compound & symmetry & case & functional & remark & Ce self-force constant along the softest principal axis [eV/Å²] & on-site force constant of Ce along the intermediate principal axis [eV/Å²] & largest eigenvalue of the on-site force-constant matrix of Ce [eV/Å²] \\
\hline
zinc indium gallium oxide ZnInGaO₄ & R3m & Ce dopant on a Ga site, ordered approximant, net defect charge +1 e & DFT-PBEsol & its small supercell probably lowers the symmetry & 21.6 & 21.7 & 22.6 \\